Zr5Ge3N (space group P63/mcm); r²SCAN; formation energy: -1.18 eV/atom
Ca2SnVO6 (space group P2_1/c); r²SCAN+U; formation energy: -2.74 eV/atom
YNiAl (space group Pnma); r²SCAN; formation energy: -0.60 eV/atom
HfZrCSb (space group P-3m1); r²SCAN; formation energy: -0.87 eV/atom
Sc12In3Sn (space group P4/mmm); r²SCAN; formation energy: -0.40 eV/atom
Ni3Cu3Zn (space group P63/m); r²SCAN; formation energy: -0.02 eV/atom
ScNbNi6 (space group Pmm2); r²SCAN; formation energy: -0.31 eV/atom
BaZn2In2 (space group P4/nmm); r²SCAN; formation energy: -0.40 eV/atom
Cr2Ga (space group I4/mmm); r²SCAN; formation energy: -0.08 eV/atom
TiCu5Au6 (space group Immm); r²SCAN; formation energy: -0.12 eV/atom
Y3AlO (space group Cmcm); r²SCAN; formation energy: -1.46 eV/atom
NiPd3Zn (space group C2/c); r²SCAN; formation energy: -0.23 eV/atom
CoRh2 (space group P4/nmm); r²SCAN; formation energy: 0.03 eV/atom
RbLi6TaO6 (space group R-3m); r²SCAN; formation energy: -2.38 eV/atom
EuRuCdH6 (space group F-43m); r²SCAN; formation energy: -0.36 eV/atom
La4RuPt2 (space group Pbam); r²SCAN; formation energy: -0.84 eV/atom
Ba3RhZn3 (space group C2/m); r²SCAN; formation energy: -0.26 eV/atom
Y2FeIr4B4 (space group Fmmm); r²SCAN; formation energy: -0.71 eV/atom
BaPdScTe3 (space group P2_1/m); r²SCAN+rVV10; formation energy: -1.36 eV/atom
Ti5WZn2 (space group I4/mmm); r²SCAN; formation energy: -0.11 eV/atom
ScH2Cl (space group R-3m); r²SCAN+rVV10; formation energy: -1.28 eV/atom
Mn2Pd5Si (space group Pbam); r²SCAN; formation energy: -0.56 eV/atom
BaHf(BO3)2 (space group R-3); r²SCAN; formation energy: -3.21 eV/atom
RbAgF4 (space group I4/mcm); r²SCAN; formation energy: -1.91 eV/atom
Cs2BrF (space group P4/nmm); r²SCAN+rVV10; formation energy: -2.44 eV/atom
EuGd2O4 (space group Fd-3m); r²SCAN; formation energy: -3.49 eV/atom
SrPdZn (space group P-6m2); r²SCAN; formation energy: -0.57 eV/atom
Cu2AsF6 (space group C2/c); r²SCAN+rVV10; formation energy: -1.81 eV/atom
C16H20MnN8O6 (space group P-1); r²SCAN+rVV10; formation energy: -0.28 eV/atom
BaZnAlSi2 (space group I-4m2); r²SCAN; formation energy: -0.29 eV/atom
Ti3W2MoB4 (space group Amm2); r²SCAN; formation energy: -0.68 eV/atom
Y4AuC2S (space group P-6m2); r²SCAN; formation energy: -1.07 eV/atom